Compound; Space group; Method; Remark; Magnetic moment per atom [μB per atom]
Mn4BBi2; I4/mcm; r2SCAN; -; 1.97
thallium(III) chloride; Pnnm; r2SCAN+rVV10; -; 0.00
ordered CdTe0.5Se0.5; Cmmm; r2SCAN+rVV10; -; 0.00
Sn4Nb8W5O39; P4; r2SCAN; -; 0.00
RaZrO3; Pm-3m; r2SCAN; -; 0.00
AgIn3As2Te2; P-4m2; r2SCAN+rVV10; -; 0.00
Ta3Co2Ir9Cd4; Cmmm; r2SCAN; -; 0.00
LiCu3Ge2O6; C2/m; HSE06; -; 0.00
Dy2W3O12; R-3c; r2SCAN; 4f moments left out; 0.00
ZrTiMnAl3; P6_3mc; r2SCAN; -; 0.00
Mo2P2O7; C2/c; r2SCAN+U; -; 0.00
Na3Ga(HPO4)(PO4)(OH); C2/m; r2SCAN; -; 0.00
RbSrRu4As4; P4/mmm; r2SCAN; -; 0.00
lead(II) oxide; P4_2/mcm; r2SCAN+rVV10; -; 0.00
zinc metasilicate; Cmme; HSE06; -; 0.00
YGa2; P6/mmm; revTPSS; -; 0.00
KSc24B12Sb6N15; P-31m; PBEsol; -; 0.00
WReGa; P4/nmm; vdW-DF-cx; -; 0.00
Cu3O2(O2); P-1; r2SCAN+U+rVV10; -; 0.00
Rh3Bi4; C2/m; r2SCAN+rVV10; -; 0.00
ScZr3Si4Te4; P4mm; PBEsol; -; 0.00
LaAlN2; P212121; r2SCAN; -; 0.00
Y2Co3Ga; R-3m; r2SCAN; -; 0.65
stannous fluoride; Pbcn; r2SCAN; -; 0.00